First-principles data

| Compound | Case | Theory | Remark | O 1s core ionization energy (relative to the vacuum level of the surface with no adsorbate, calibrated using one experimental peak) [eV] | O 1s binding energy shift relative to the substrate peak [eV] |
|---|---|---|---|---|---|
| α-cristobalite SiO$_{2}$(101) with 4.9 Q³ silanols/nm² | surface O atom (bonded to H and Si, and to Al of the adsorbate; 0.1 Å above the adsorbate-free surface's top heavy atom) beside intact adsorbed AlMe2F, coverage 0.61 per nm² | HSE06 ΔSCF on r2SCAN+rVV10 geometries | its lab check passed, but had no case like this | 540.00 | 2.05 |